DFT results

According to r2SCAN meta-GGA, Ca₃Tb₂Si₃O₁₂ (#230) has an atomic volume of 12.4 Å³ per atom. At the r²SCAN+rVV10 level, half-Heusler MnPtSn (F-43m) shows a net magnetic moment μ of 1.31 μB/atom. Experimentally, MnPtSn (F-43m) has a saturation moment per atom of 1.17 μB (ground state). At the HSE06 hybrid DFT level, La₂UO₆ (#164) shows a calculated energy band gap of 3.09 eV. According to DFT (PBEsol), ScNb₂B₆ (#191) has a formation energy of -0.90 eV per atom. According to DFT (PBEsol), YRu₂P₂ (#139) has a crystal density of 7.69 g/cm3 and a Fermi-level density of states of 0.37 per eV per atom. At the RPBE against the same mixture level, Li₂PbSn₂ (#65) (compare: mixture) shows a RPBE energy relative to the mixture of competing phases of 52 meV/atom. At the DFT (PBEsol) level, Cu2BeF6 (Pnma) shows a formation energy of -2.01 eV per atom. At the optB86b-vdW level, TlSbO₃ (#163) shows a net magnetic moment μ of 0.00 μB/atom.